Simulation summary

[PBEsol] Zn2PBr (R3m), neutral V(Zn) center (3-fold site), 28-atom cell, μ_i = μ_i(pure element): E_f = 2.44 eV
[LDA] B6N3AsP2 (P31m), (10-10) surface plane, film 13.0 angstroms in thickness: mean distance to the closest neighbouring atom = 1.641 Å, distance between the top and bottom atomic planes of the slab = 12.35 Å, minimum nearest-neighbour distance = 1.439 Å
[PET-MAD-S 1.6 (machine-learned potential)] Hf3S4 (C2/m): average volume per atom = 19.4 Å^3/atom
[PET-OMat-S (machine-learned potential)] MoRu2Al (Fm-3m): average volume per atom = 14.2 Å^3/atom
[PBE] AlSc2 (P6_3/mmc), (10-10) surface plane, film 12.7 angstroms in thickness: WF = 3.70 eV
[MACE-MPA-0 (machine-learned potential)] Ga2NP (Pmn21): average volume per atom = 16.0 Å^3/atom
[r²SCAN] ordered Si2.5Ge0.5N4 (Cc), C(N) center (site 8 of 8), substituted fraction x = 1/16: substitution energy = 3.64 eV
[PET-OMat-S (machine-learned potential)] NbTi2Hf2N5 (R3m): bulk modulus B = 257 GPa
[PBE] Ni2Si (Pnma), (100) surface, 7.5 Å film: WF = 4.67 eV; vs expt.: Ni2Si (Pnma): work function = 4.9 eV
[PBEsol] ordered Sn0.2Si0.8C (P3m1), Sc(Sn) center, substituted fraction x = 1/4: length of lattice vector a = 3.151 Å, lattice parameter c = 13.22 Å, mean distance between the dopant and its 4 nearest neighbours = 2.114 Å, change in cell volume per atom = -0.631 %
[SevenNet-l3i5+D3(BJ) (machine-learned potential)] HfSiO4 (F-43m), (110) surface, 5.9 Å film: surface energy = 0.57 J m-2
[PBEsol] InSb, (110) film, about 12 Å thick: ionization potential = 4.57 eV
[PBEsol] TiP (P6_3/mmc), (11-20) surface plane, film 6.9 angstroms in thickness: density of states within about 0.2 eV of the Fermi energy = 0.674 states/eV per atom
[PET-MAD-S 1.6+D3(BJ) (machine-learned potential)] GaInSeTe (R3m), sheet, 2 ML: cleavage energy E_cl = 0.30 J m-2
[r²SCAN] W2MoGeSi5 (I4mm), neutral Si vacancy (site 2 of 5), 36-atom cell: density of states within about 0.4 eV of the Fermi energy = 0.265 states/eV per atom
[PET-OMat-S (machine-learned potential)] InAlSc2Y2N6 (Cm): formation enthalpy = -1.30 eV/atom